Computed values

When 3R-WS₂ (space group R3m) is calculated with LDA, the lowest optical phonon at the zone centre (negative if imaginary) is 300.5 cm⁻¹.
When V₃Ta₂ (space group Fmmm) is calculated with SevenNet-0 (machine-learned potential), the lowest optical phonon at the zone centre (negative if imaginary) is 45.18 cm⁻¹.